Calculated properties

The reaction Hf(NMe2)4 → C8H23HfN4* + H* (by C-H scission; Hf(NMe2)4 = tetrakis(dimethylamido)hafnium) at a full inhibitor layer of 1-hexene (bound by BuCHCH2 → C6H11* + ½ H2; 3.4 per nm²), less one molecule per cell, on bare W(110) (1.48 nm² cell, gas at 10 Pa) was studied in transition-state theory on r2SCAN+rVV10 (remark: not checked against measurements; assumes that the H is carried off; with estimated vibrations), where its log10 of the net turnover frequency in s⁻¹ at 150 °C, neglecting competing reactions equals -5.1, its log10 of the net turnover frequency in s⁻¹ at 250 °C, neglecting competing reactions equals -5.5 and its log10 of the net turnover frequency in s⁻¹ at 350 °C, neglecting competing reactions equals -5.6.
The reaction MoO2Cl2 → MoO2Cl* + Cl* on aminated m-HfO₂(001) (3.8 μ-NH₂ and 3.8 μ-OH per nm²) (surface cell area 1.06 nm², p = 10 Pa) was studied in transition-state theory on HSE06-D3(BJ)//r2SCAN+rVV10 (remark: r2SCAN+rVV10 missed its lab check on sticking probabilities; a lower path may exist; the product can fall back, so it assumes a further step that takes 1 s; the slab has a lower form), where its log10 of the net turnover frequency in s⁻¹ at 150 °C, neglecting competing reactions equals -5.2, its log10 of the net turnover frequency in s⁻¹ at 250 °C, neglecting competing reactions equals -4.2, its log10 of the net turnover frequency in s⁻¹ at 350 °C, neglecting competing reactions equals -3.6 and its log10 of the net turnover frequency in s⁻¹ at 450 °C, neglecting competing reactions equals -3.2.